First-principles data

crystal, symmetry, method, volume per atom [Å3/atom]
ordered Cd₀.₂₅Zn₀.₇₅S, "Amm2, No. 38", r2SCAN+D3(BJ), 21.7
Ta₂FeTiBa₄O₁₂, "I4/mmm, No. 139", SevenNet-0 (machine-learned potential), 14.1
Sn₂Si₃CGe₄, "Cm, No. 8", PBE, 21.8
Cr2TaNbO8, C222, PBE, 12.2